Q: What does r²SCAN+rVV10 give for Sc2SnSe4 [Pnma]?
A: The formation energy is -1.5 eV per atom.

Q: What does r2SCAN give for ZnAl [P4/nmm] (NSP calculation)?
A: The formation energy is 0.0 eV per atom.

Q: What does r2SCAN give for TaON [I41md]?
A: The formation energy is -2.1 eV per atom.

Q: What does r2SCAN give for NdNiAl2 [Cmcm]?
A: The formation energy is -0.6 eV per atom.

Task: estimate the r²SCAN+rVV10 result for NiAs-type MgPo [P63/mmc].
Answer: formation energy -0.7 eV per atom

Task: estimate the r2SCAN result for CsRb2TlV2O6F2 [P-3m1].
Answer: formation energy -2.5 eV per atom

Task: estimate the r²SCAN+rVV10 result for PbSnO2 [P4mm].
Answer: formation energy -1.4 eV per atom

Task: estimate the r²SCAN+rVV10 result for RbTa2PSe2 [P63/mmc].
Answer: formation energy -1.0 eV per atom